According to r2SCAN, the sodium cadmium neptunium sulfide Na3Cd2NpS6 in C2/m has a m*_h,a of 2.6 m_0, a hole effective mass along the b axis of 2.8 m_0 and a hole effective mass m_h* normal to the (001) plane of 27 m_0.

At the r2SCAN+rVV10 shifted to the HSE06 gap level, Ca(HSeO4)2·H2O in P21/c shows a direct-transition absorption onset at α = 1 × 10⁴ cm⁻¹ of 6.37 eV, a calculated E_onset − E_g of 0.54 eV, a direct-transition absorption onset at α = 10 × 10⁴ cm⁻¹ of 6.90 eV, a direct contribution to the absorption coefficient at 589 nm of 0.00 per μm and an ideal solar cell efficiency for a 0.5 μm thick absorber with direct absorption only of 0.0 %.